DFT results

## r-Al2Ti, bismuth-on-titanium substitution (Bi_Ti), substitution level 1/8
DFT (PBEsol) results
density of states N(E) averaged over approximately EF ± 0.4 eV: 0.533 states/eV per atom

## NbTe4 (niobium tetratelluride) (C2/c), gold-on-niobium substitution (Au_Nb), substitution level 1/6
hybrid DFT (HSE06) results
theoretical energy of the lowest unoccupied state relative to the highest occupied state: 0.000 eV

## La4SbN2 (P21/m)
r²SCAN+SOC results
density of states N(E) averaged over approximately EF ± 0.4 eV: 0.587 states/eV per atom

## MnZnFe4O8 (F-43m), neutral Fe vacancy, 28-atom cell, from the pure elements
hybrid DFT (HSE06) results
remark: doubtful: it includes the strain energy of another functional's geometry
energy of formation: 4.81 eV

## Bi2Si3O9 (P63/m), sodium-on-bismuth substitution (Na_Bi), substitution level 1/4
vdW-DF-C09 results
remark: doubtful: it includes the strain energy of another functional's geometry
substitution energy E_sub: 2.30 eV

## WB (tungsten monoboride) (C2/c), cadmium-on-tungsten substitution (Cd_W), substitution level 1/14
MACE-MPA-0 (machine-learned potential) results
substitution energy E_sub: 3.33 eV

## α-MgCl2 (R-3m), sheet, 4 layers
PBEsol+D3 results
electron effective mass m*: 0.35 mₑ

## Ag2SiSe3 (Cmc21), (010) surface, 10.8 Å film
hybrid DFT (HSE06) results
E_vac − E_CBM: 3.88 eV

## V3Zr3C (Fd-3m), bismuth-on-vanadium substitution (Bi_V) (site 2 of 2), substitution level 1/12
r²SCAN+D3(BJ) results
density of states N(E) averaged over approximately EF ± 0.4 eV: 1.124 states/eV per atom

## SnO (tin(II) oxide) (P212121), (010) surface plane, 10.9 Å slab
hybrid DFT (HSE06) results
E_vac − E_CBM: 3.37 eV
experiment: SnO (P4/nmm): electron affinity = 3.8 eV (printed film about 4 nm thick, UPS)

## CdPb5S6 (P-3m1)
DFT (LDA) results
remark: doubtful: it includes the strain energy of another functional's geometry
E_form: -0.61 eV per atom

## Ag4ZnIn2 (C2/m), (100) surface, 11.6 Å film
DFT (r2SCAN) results
average nearest-neighbour interatomic distance: 2.745 Å
separation of the film's two opposite outermost atomic planes: 10.14 Å
separation of the closest pair of atoms: 2.618 Å